Calculated properties

With optB86b-vdW, we obtain for the silver thallium telluride AgTlTe (space group No. 187) (remark: doubtful: it includes the strain energy of another functional's geometry) an energy relative to the Pnma structure of 42.11 meV/atom.
With r2SCAN+rVV10, we obtain for HfSi (space group Fm-3m) (remark: doubtful: it includes the strain energy of another functional's geometry) an energy relative to the Pnma structure of 267.5 meV/atom.
With DFT-LDA, we obtain for c-zirconium oxide an energy relative to the Pnma structure of -10.67 meV/atom.
Calculations on WP (space group I41md) with HSE06 hybrid DFT (remark: doubtful: it includes the strain energy of another functional's geometry) yield an energy relative to the Pnma structure of 11.99 meV/atom.
With RPA@r2SCAN, we obtain for CaH2 (space group P42/mnm) an energy relative to the Pnma structure of 94.38 meV/atom.